First-principles data

Mn6Si2B (P-62m)
functional: r²SCAN
mean imaginary dielectric constant ε₂ due to interband transitions at wavelengths of 800 to 2500 nm: 27

Y$_2$Pt$_3$Zn intermetallic (#69)
functional: r²SCAN
mean imaginary dielectric constant ε₂ due to interband transitions at wavelengths of 800 to 2500 nm: 30

Y5Ge4 (Cmce)
functional: r²SCAN
mean imaginary dielectric constant ε₂ due to interband transitions at wavelengths of 800 to 2500 nm: 23

YMg$_2$Ag$_4$Zn intermetallic (#166)
functional: r²SCAN
mean imaginary dielectric constant ε₂ due to interband transitions at wavelengths of 800 to 2500 nm: 38

SrLa$_4$Bi$_5$ intermetallic (#71)
functional: r²SCAN+rVV10
mean imaginary dielectric constant ε₂ due to interband transitions at wavelengths of 800 to 2500 nm: 12

gallium zirconium telluride (GaZr$_2$Te$_4$) (#12)
functional: r²SCAN+rVV10
mean imaginary dielectric constant ε₂ due to interband transitions at wavelengths of 800 to 2500 nm: 10

NiGaTe (R-3m)
functional: r²SCAN+rVV10
mean imaginary dielectric constant ε₂ due to interband transitions at wavelengths of 800 to 2500 nm: 19

lanthanum titanium boride (LaTiB$_4$) (#191)
functional: r²SCAN
mean imaginary dielectric constant ε₂ due to interband transitions at wavelengths of 800 to 2500 nm: 24

LaBiSb (Cmcm)
functional: r²SCAN+rVV10
mean imaginary dielectric constant ε₂ due to interband transitions at wavelengths of 800 to 2500 nm: 22

Sr2PtSi3 (Fmmm)
functional: r²SCAN
mean imaginary dielectric constant ε₂ due to interband transitions at wavelengths of 800 to 2500 nm: 20

Zr$_3$Ru$_4$Al intermetallic (#166)
functional: r²SCAN
mean imaginary dielectric constant ε₂ due to interband transitions at wavelengths of 800 to 2500 nm: 21

CaGa$_4$ intermetallic (#139)
functional: r²SCAN
mean imaginary dielectric constant ε₂ due to interband transitions at wavelengths of 800 to 2500 nm: 21

Ni$_2$Cu$_2$AuZn$_2$ intermetallic (#12)
functional: r²SCAN
mean imaginary dielectric constant ε₂ due to interband transitions at wavelengths of 800 to 2500 nm: 24

niobium copper aluminum silicide (Nb$_3$CuAl$_3$Si$_2$) (#189)
functional: r²SCAN
mean imaginary dielectric constant ε₂ due to interband transitions at wavelengths of 800 to 2500 nm: 27

Ag$_5$Au$_7$ intermetallic (#12)
functional: r²SCAN
mean imaginary dielectric constant ε₂ due to interband transitions at wavelengths of 800 to 2500 nm: 22

LaPtAu intermetallic (#44)
functional: r²SCAN
mean imaginary dielectric constant ε₂ due to interband transitions at wavelengths of 800 to 2500 nm: 29

SrPt2Zn2 (I4/mmm)
functional: r²SCAN
mean imaginary dielectric constant ε₂ due to interband transitions at wavelengths of 800 to 2500 nm: 50

RhPt$_4$Cu$_4$ intermetallic (#139)
functional: r²SCAN
mean imaginary dielectric constant ε₂ due to interband transitions at wavelengths of 800 to 2500 nm: 69

Sr2ScRh4Sn3 (P-4m2)
functional: r²SCAN
mean imaginary dielectric constant ε₂ due to interband transitions at wavelengths of 800 to 2500 nm: 32

ytterbium vanadium oxide (YbVO$_3$) (#2)
functional: r²SCAN+U
mean imaginary dielectric constant ε₂ due to interband transitions at wavelengths of 800 to 2500 nm: 5.1

Ca$_2$RuAl$_3$ intermetallic (#194)
functional: r²SCAN
mean imaginary dielectric constant ε₂ due to interband transitions at wavelengths of 800 to 2500 nm: 31

barium platinum gallium silicide (BaPt$_3$GaSi) (#63)
functional: r²SCAN
mean imaginary dielectric constant ε₂ due to interband transitions at wavelengths of 800 to 2500 nm: 17

Cu$_3$Au$_2$Be$_2$ intermetallic (#12)
functional: r²SCAN
mean imaginary dielectric constant ε₂ due to interband transitions at wavelengths of 800 to 2500 nm: 41

Pd$_3$Au$_3$Al$_2$ intermetallic (#189)
functional: r²SCAN
mean imaginary dielectric constant ε₂ due to interband transitions at wavelengths of 800 to 2500 nm: 31